Computed values

crystal  symmetry  case  theory  remark  formation energy [eV/atom]  experimental value
HfFe4Ag  F-43m  -  optB88-vdW  doubtful: it includes the strain energy of another functional's geometry  -0.1  -
Zr₃TaAl₂C₂  P3̄m1  -  r2SCAN meta-GGA  -  -0.7  -
Sc₃HfAg₄  I4/mmm  I4/mmm ordering, 50% unlike pairs  HSE06 hybrid DFT  doubtful: it includes the strain energy of another functional's geometry  -0.2  -
KRb₅Au₂Br₄  C2/m  -  DFT-LDA  doubtful: it includes the strain energy of another functional's geometry  -1.3  -
InSb  -  -  r2SCAN meta-GGA  -  -0.2  formation enthalpy = -30.5 kJ/mol (298.15 K)
ReMo₂PtSe₈  P2/m  -  SOGGA  doubtful: it includes the strain energy of another functional's geometry  -0.2  -
Ti₅In  Cmmm  -  MACE-MPA-0 (machine-learned potential)  -  -0.1  -
PtMo₂Te₃Se₃  R3  -  TM  doubtful: it includes the strain energy of another functional's geometry  -0.2  -